Computed values

Crystal & Space group & System & Theory & Remark & Result \\
\hline
amorphous TiO$_{2}$ surface bearing 4.1 OH groups per nm² & - & butanal adsorbed, 1.46 nm² of surface per supercell & r2SCAN+rVV10 & one patch of a glass that a learned potential made & difference in cell dipole moment, after minus before adsorption (positive if its positive end points outward) 0.31 e Å; zero-point energy correction to the adsorption energy 0.06 eV; molar entropy of adsorption (harmonic) at 250 °C and 1 bar -182 J/(mol K) \\
Al$_{3}$Hf intermetallic & I4/mmm & missing Hf atom, Al3Ti-type structure & RPBE + defect scattering theory & not checked against measurements & Tr(Δρ$_{0}$)/(3c) (c → 0) 37.8 μΩ cm per at.% \\
HfPdGa intermetallic & P$\bar{6}$2c & relaxed using the r2SCAN functional & r2SCAN + Boltzmann transport with a constant mean free path & not checked against measurements & three-axis average of the transverse orbital MR at a field-mean free path product of 100 T nm 2.1 %; three-axis average of the transverse orbital MR at a field-mean free path product of 1000 T nm 55 %; longitudinal orbital magnetoresistance Δρ/ρ at Bℓ = 100 T nm, averaged over three axes 1.1 %; longitudinal orbital magnetoresistance Δρ/ρ at Bℓ = 1000 T nm, averaged over three axes 28 % \\
one Sn atom on free-standing monolayer 1T-HfSe2 with one Se vacancy in the upper face & - & at the transition state for passing through & r2SCAN+rVV10 & the spin state depends on the k-mesh & local magnetic moment on the Sn atom from Hirshfeld partitioning 0.00 Bohr magnetons; net magnetic moment (spin) 0 Bohr magnetons \\
Ir$_{5}$Sc$_{2}$SiB$_{2}$ & P4/mbm & relaxed using the r2SCAN functional & r2SCAN + Boltzmann transport with a constant mean free path & this method missed its lab check; so anisotropic that a polycrystal's value can lie far from the mean & ordinary Hall effect (OHE) coefficient in a weak a-axis magnetic field at 295 K (negative for electrons) -2.23 ×10⁻¹⁰ m³/C; low-field ordinary Hall coeff. (295 K, B ∥ c, n-type negative) -15.2 ×10⁻¹⁰ m³/C; 295 K ordinary Hall coeff. (low field, avg. over directions, − for electrons, + for holes) -6.56 ×10⁻¹⁰ m³/C \\
Ge substituted at the Ta position in non-crystalline Ta$_{2}$N & - & mean of the per-site values & DFT (r2SCAN) & not checked against measurements; a learned potential made the glass & substitutional formation energy referenced to bulk Ge and bulk Ta 1.72 eV \\
hydrogenated silicon nitride glass (SiN:H, H atomic fraction 20%) represented by Si$_{44}$N$_{62}$H$_{26}$ & - & reaction Si-H + H2 → Si-H + H2 of one molecule with one Si-H bond, one site selected for low TS energy, d(Si–H) = 1.48 Å, attacked Si with 1 H and 3 N neighbors, leaving H with 1 Si & PBE0-D3(BJ) on r2SCAN+rVV10 geometries & the same calculation in r2SCAN+rVV10 missed its lab check on reaction energies; the glass is a bond-switching model; an exchange, so it measures only a rearrangement of the glass & reaction energy ΔE (from the isolated molecule and bare glass, byproduct released as gas, negative if favorable) 0.00 eV \\
fluorine at the [1$\bar{1}$0] tilt Σ3 (112) symmetric coincidence-site-lattice grain boundary in BCC W & - & areal solute density 1/0.74 nm⁻² & DFT (PBEsol) & only its sign in r2SCAN was checked against measurements & Rice-Wang ΔW$_{sep}$ per solute, most favorable free-surface site on either side of the fracture (< 0 embrittling) -5.91 eV \\
additional O atom in a-MoN & - & in one cell, at the highest saddle of the easiest endless path, with nearby atoms Mo 1.99, Mo 2.11, Mo 2.12, Mo 2.17 Å away & DFT (r2SCAN) & a learned potential made the glass; no mode is imaginary here, as the unstable one also moves the host & vibration frequency of the softest of the three oxygen modes in a static host 345 cm-1; middle of the three O normal-mode frequencies in a rigid host 430 cm-1; frequency of the highest of three localized O vibrations with the host held fixed 634 cm-1 \\
PtAl intermetallic & P2$_{1}$3 & freestanding 1.18-nm-diameter nanowire oriented along the [111] direction, 64-atom Al$_{32}$Pt$_{32}$ repeat unit & RPBE on rescaled r2SCAN geometries & not checked against measurements & energy per atom relative to the bulk crystal at 0 K 0.530 eV atom⁻¹; excess energy normalized by the nominal surface area at 0 K 1.69 J m⁻² \\
F-terminated amorphous SiO$_{2}$ (4.1 F nm⁻²) & - & C atom (bonded to H and 2 N) of intact adsorbed imidazole, θ = 0.69 nm⁻² & r2SCAN+rVV10 & one small patch, and a learned potential made the glass; the surface is metastable, as it has a lower form & bond distance R(C–H) 1.07 Å; bond distance R(C–N) 1.33 Å; Δz above the uppermost heavy atom of the adsorbate-free surface -2.1 Å \\
*CH$_{2}$CH + *O → *C$_{2}$H$_{2}$ + *OH on Ru(0001) & - & - & rev-vdW-DF2 & not checked against measurements & reaction energy relative to isolated adsorbed species, without coadsorbate interactions 0.18 eV \\
Pt vacancy on Al/Pt-terminated fluorite PtAl2(110) & - & surface reconstruction not considered & DFT (r2SCAN) & not checked against measurements; a lower path may exist; may not be converged with the cell's size; this ideal face wouldn't be stable in equilibrium & hop-rate prefactor along [$\bar{1}$10] (Vineyard, harmonic approximation) 11 THz; TS imaginary frequency, magnitude, [$\bar{1}$10] direction 1.1 THz \\
the reaction IrH(CO)2* → Ir(CO)2* + H* on Ir(111) & - & - & rev-vdW-DF2 & this method puts whole depositions too far uphill & reaction energy relative to isolated adsorbed species, without coadsorbate interactions 0.05 eV \\
P21/c-phase ZrO$_{2}$ with 6.25% of the cation sites taken by La and 3.12% of the anion sites taken by F & - & fully relaxed, single Zr$_{30}$La$_{2}$O$_{62}$F$_{2}$ SQS & hybrid DFT (HSE06) & not checked against measurements & calculated energy gap (counting any defect levels) 5.3 eV \\
gas-phase ion-pair formation e⁻ + GaMe(tBu) → GaMe⁺ + tBu⁻ + e⁻ & - & - & PBE0-D3(BJ)//ωB97X-D3(BJ) & not checked against measurements & thermochemical reaction threshold ΔE(0 K) 8.89 eV \\